DFT results

1. AgCuHgSiS₄ in I4̄: r2SCAN+SOC volume 20.6 A^3/atom
2. MgCdNb2S7 in C2: HSE06 volume 25.5 A^3/atom
3. LiMg2NTe in P4/mmm: optB88-vdW volume 16.4 A^3/atom
4. SnPb₃F₄Br₄ in Cm, uniaxially strained by -0.8% along [010]: optB88-vdW (remark: doubtful: the cells may differ in a second way, such as a distortion that only some of them made, so their differences needn't come from the stated change) volume 28.0 A^3/atom
5. TaCoAl₅ intermetallic in P4/mmm: PET-OMat-S (machine-learned potential) volume 15.5 A^3/atom
6. B2NAs in P-4m2, +1.6% uniaxial strain along [001]: r2SCAN volume 9.7 A^3/atom
7. SrAu₂Al₃ intermetallic in P6/mmm: MS-B86bl volume 20.2 A^3/atom
8. NaRa2O6Cl in Fm-3m: HSE06 volume 13.8 A^3/atom